Simulation summary

Q: What does DFT-PBEsol give for IrMnCoSi (iridium manganese cobalt silicide) [F$\bar{4}$3m]?
A: The formation energy is -0.4 eV per atom.

Task: estimate the DFT-PBE result for HgSbSe2 [R-3m].
Answer: density of states within about 0.2 eV of the Fermi level 0.514 states/eV per atom and mean Fermi velocity 6.711 10⁵ m/s

Q: What does DFT-PBE give for PdVGeSi [Pm]?
A: The calculated band gap is 0.0 eV.

Task: estimate the DFT-PBEsol result for Ba$_2$ZrTiO$_6$ (barium zirconium titanium oxide) [P4/mmm] (at p = 8 GPa).
Answer: electron effective mass 0.64 electron masses

Q: What does DFT-r2SCAN give for CuGaO2 [P3m1]?
A: The density of states within about 0.2 eV of the Fermi level is 0.330 states/eV per atom, the mean Fermi velocity is 1.745 10⁵ m/s, the spin polarisation near the Fermi level is -59.93 % and the largest spin moment on one atom is 0.189 μB.

Task: estimate the DFT-PBEsol result for MoSiC$_2$ [P3m1].
Answer: density of states within about 0.2 eV of the Fermi level 0.409 states/eV per atom, shear modulus (Hill average) 82.61 GPa, Young's modulus (Hill average) 221.3 GPa, elastic constant C11 342.9 GPa, elastic constant C12 158.9 GPa and elastic constant C13 152.2 GPa

Task: estimate the DFT-PBEsol result for In$_4$P$_2$AsSb [Cm].
Answer: volume 28 Å³ per atom

Q: What does vdW-DF give for TiNbO4 [Pmn21]?
A: The calculated band gap is 0.0 eV.

Q: What does DFT-r2SCAN give for MoCrC$_2$Se$_2$ [P2/m]?
A: The calculated band gap is 0.0 eV.

Task: estimate the PW91 result for the Ti-Ta-Nb-Co compound TiTaNbCo$_9$ [P4mm] (biaxially strained by +1.5% in the (110) plane).
Answer: density of states within about 0.4 eV of the Fermi level 1.133 states/eV per atom

Task: estimate the DFT-PBE result for CsTiBr3 [P63/mmc].
Answer: magnetic moment 0.2 μB per atom

Q: What does HSE06@PBE give for NaI (sodium iodide) [Fm$\bar{3}$m]?
A: The calculated band gap is 4.7 eV.
In the lab, it shows a band gap of 5.86 eV.

Q: What does WC give for the Lu-Ni compound LuNi$_5$ [P6/mmm] (biaxially strained by +2.4% in the (11$\bar{2}$0) plane)?
A: The calculated band gap is 0.0 eV.

Q: What does DFT-HSE06 give for AlLuO$_3$ (aluminum lutetium oxide) [P3m1]?
A: The calculated band gap is 4.8 eV.

Q: What does DFT (LDA) give for CsCl-type CsH [Pm$\bar{3}$m] (+0.75% shear, axes [110] and [001])?
A: The energy relative to the unstrained cell is 0.040 meV/atom and the shear stress is 0.071 GPa.

Task: estimate the HSE06@PBE result for SiGe$_5$N$_8$ [Pm] (biaxially strained by -3% in the (010) plane).
Answer: calculated smallest direct gap 4.516 eV

Task: estimate the DFT (LDA) result for LaYGa$_2$O$_6$ (lanthanum yttrium gallium oxide) [R32] (at p = 5 GPa).
Answer: electron effective mass 0.51 electron masses

Q: What does SevenNet-l3i5 (machine-learned potential) give for PtNi$_3$Ti$_2$Si$_2$ (platinum nickel titanium silicide) [Pm] (remark: without LO-TO splitting)?
A: The highest zone-center phonon is 357 cm⁻¹.

Q: What does DFT (LDA) give for Al$_6$NAs$_5$ [P3m1]?
A: The formation energy is -0.4 eV per atom.

Q: What does SevenNet-0 (machine-learned potential) give for zincblende CdTe [F$\bar{4}$3m] (biaxially strained by -1% in the (001) plane)?
A: The energy relative to the unstrained cell is 0.690 meV/atom and the mean in-plane stress, positive in tension is -0.306 GPa.

Task: estimate the DFT-PBE result for SnSiC2 [P3m1] (on the lattice of PbSiC2).
Answer: hole mass (harmonic mean over directions) 0.387 m_e

Q: What does MACE-MPA-0 (machine-learned potential) give for Co3NiGe2 [Pm]?
A: The lowest optical phonon at the zone centre (negative if imaginary) is 96.45 cm⁻¹.

Task: estimate the PET-OMAD-S (machine-learned potential) result for MgCdSSe [R3m].
Answer: elastic constant C44 36.61 GPa

Q: What does MACE-MPA-0 (machine-learned potential) give for VAlO3 [R-3]?
A: The energy relative to the R32 structure is -12.48 meV/atom.

Q: What does DFT-PBE give for CuIn$_5$S$_4$Se$_4$ [Cmm2] (-1.5% strain applied along the [010] axis)?
A: The volume is 27 Å³ per atom.

Q: What does DFT-r2SCAN give for HfZr$_2$TiO$_8$ (hafnium zirconium titanium oxide) [I$\bar{4}$2m] (+1.5% strain applied along the [100] axis)?
A: The volume is 11 Å³ per atom.

Q: What does DFT-r2SCAN give for LiCa$_3$VO$_6$ (lithium calcium vanadium oxide) [R$\bar{3}$c]?
A: The largest spin moment on one atom is 0.000 μB.

Task: estimate the MACE-MPA-0 (machine-learned potential) result for Ge$_2$SnN$_4$ [P2$_1$/m].
Answer: formation energy 0.0 eV per atom

Q: What does MACE-MPA-0 (machine-learned potential) give for MgNiO$_2$ (magnesium nickel oxide) [R$\bar{3}$m] (remark: without LO-TO splitting)?
A: The highest zone-center phonon is 528 cm⁻¹.

Q: What does SevenNet-0 (machine-learned potential) give for the Ga-Al-Bi compound GaAlBi$_2$ [P$\bar{4}$m2] (+4.5% shear, axes [100] and [001])?
A: The energy relative to the unstrained cell is 2.582 meV/atom and the shear stress is 0.554 GPa.

Q: What does MACE-MPA-0 (machine-learned potential) give for KTlCl2 [P-3m1]?
A: The formation energy is -1.6 eV per atom.

Task: estimate the r2SCAN+D3(BJ) result for Mo4Se5S3 [Cm] (+1% uniaxial strain along [010], other dimensions held) (remark: doubtful).
Answer: electron effective mass 0.88 electron masses